First-principles data

Q: What does BLYP give for CrV2NbN4 [C2/m] (remark: doubtful: it includes the strain energy of another functional's geometry)?
A: The formation energy from the elements is -0.95 eV/atom.